Simulation summary

Task: estimate the r²SCAN+rVV10 result for the barium cobaltite(100) surface (Cmcm) (5.7 Å thick film).
Answer: ionization potential 3.86 eV

Task: estimate the DFT (PBEsol) result for a (100) slab of FePd2Cu (thickness ≈ 8 Å, indexed as {110} in the underlying tetragonal cell, Zn substituted for the outermost Cu).
Answer: work function 4.77 eV